{"formula": "Ca-doped rock-salt BaO (2 Ca replacing Ba in 16 formula units)", "case": "one quasi-random cell, stress-free, space group Fmmm", "xc": "r²SCAN+rVV10", "remark": "not checked against measurements; its symmetry isn't settled", "mean bond length of Ca [Å]": 2.547, "shortest bond of Ca [Å]": 2.531, "effective coordination number of Ca": 6, "largest displacement of Ca from its ideal site [Å]": 0.06, "mean bond length of Ba [Å]": 2.736, "shortest bond of Ba [Å]": 2.670}